Computed values

Task: estimate the ωB97M(2)//PBE0-D3(BJ) result for the gas-phase reaction W(NtBu)2(NMe2)2 → W(NtBu)2H(NMe2) + MeN=CH2 (remark: not checked against measurements).
Answer: enthalpy of activation at 298 K (one step) 206.3 kJ mol⁻¹